Computed values

| crystal | space group | system | functional | RPBE ΔE_ads(*H) [eV] |
|---|---|---|---|---|
| α-Ta2C | P-3m1 | (0001) surface, slab: large | RPBE | -1.113 |